Calculated properties

r2SCAN run on Nb5AlAs2 (I4/mcm, no. 140) finished: cell volume per atom = 17 Å3/atom
r2SCAN run on TiMoB2 (Pmc2_1, no. 26) finished: volume-specific absorption cross-section σ_abs/V of a small sphere in H₂O (400–700 nm) = 12 μm²/μm³, volume-specific absorption cross-section σ_abs/V of a small sphere in H₂O (700–1350 nm) = 4.0 μm²/μm³